Simulation summary

PBE0 predicts that W2S3Se (P3m1) has a theoretical largest gap near EF of 2.149 eV and a theoretical HOMO-LUMO energy gap ΔEHL of 2.149 eV.
DFT (PBEsol) predicts that a neutral Ni antisite on the Mn site (site 2 of 2) in Mn₃NiF₈ (No. 10) (simulation box of 24 atoms) (remark: doubtful) has a theoretical largest gap near EF of 0.635 eV and a theoretical HOMO-LUMO energy gap ΔEHL of 0.635 eV.
DFT-LDA gives a Zn-for-Mg substitution in sellaite (magnesium difluoride) (substituted fraction x = 1/8) a theoretical largest gap near EF of 5.596 eV and a theoretical HOMO-LUMO energy gap ΔEHL of 5.596 eV. As measured, undoped MgF2 (P42/mnm) has an optical gap of 11.8 eV (single crystal).
r2SCAN+D3(BJ) predicts that HfThSi2O8 (I-4m2) has a theoretical largest gap near EF of 5.290 eV and a theoretical HOMO-LUMO energy gap ΔEHL of 5.290 eV.